Calculated properties

We ran PW91 on a 2D slab of CdCaCl4 and found that its calculated minimum direct band gap is 4.106 eV.

When Bi2O3 (space group P-3m1) (at 3 GPa) is calculated with PBE0@PBE, the calculated minimum direct band gap is 3.103 eV. In the lab, Bi2O3 (β, tetragonal, P-421c) at ambient pressure shows a band gap of 2.58 eV.

When ordered W0.75Mo0.25Te2 (space group Pmm2) is calculated with HSE06@PBE, the calculated minimum direct band gap is 1.294 eV.

We ran HSE06@PBE on In2GaAl3N6 (space group Cm) and found that its calculated minimum direct band gap is 2.821 eV.

When ordered MgSn0.5Si0.5O3 (space group R3) is calculated with r²SCAN, the calculated minimum direct band gap is 4.453 eV.

When NaAlH4 (space group I41/a) (-1.5% biaxial strain in the (001) plane) is calculated with HSE06@PBE, the calculated minimum direct band gap is 5.913 eV.

We ran HSE on KFeTe2 (space group C2/c) (+3% biaxial strain in the (010) plane) and found that its calculated minimum direct band gap is 1.557 eV and its max. atomic spin moment ms is 3.607 μ_B.

We ran GGA-PBE on Ba2ZrPbO6 (space group Fm-3m) (under biaxial strain of +2% in the (111) plane) and found that its calculated minimum direct band gap is 1.773 eV.